trigonal TiMoN2 in P-3m1 was studied in MACE-MPA-0 (machine-learned potential), where its K0 equals 360 GPa.
Within HSE06, cubic ordered NaBr0.75Cl0.25 in Pm-3m (at 2 GPa) is found to have a calculated band gap of 5.78 eV.
Within PBEsol, Na2Ba2H3F3 in P-4m2 (at 3 GPa) is found to have a volume per atom of 13.9 Å³ per atom.
Within BLYP, trigonal ordered W0.5Mo0.5Al5 in P312 (sheared by +3.38% between the [11-20] and [1-100] axes) is found to have a density of electronic states g(E) within roughly 0.4 eV on either side of the Fermi level of 0.185 states/eV per atom.
Within PBE+U, rhombohedral CdMnTi2O6 in R3 is found to have a net magnetization of 0.50 μ_B/atom.
Within MACE-MPA-0+D3(BJ) (machine-learned potential), hexagonal ZnO in P6_3/mmc is found to have an energy relative to zinc blende of 276.2 meV atom⁻¹.
Within r2SCAN+D3(BJ), Ca2H2ClBr in P4mm (-1% biaxial strain in the (001) plane) is found to have an E(ε) − E(0) of 0.850 meV atom⁻¹ and an avg. in-plane stress (+ = tension) of -0.718 GPa.
hexagonal Ti3Co3GeSi2 in P-6 (uniaxial [1-100] strain of -1.2%) was studied in PBE, where its calculated band gap equals 0.00 eV.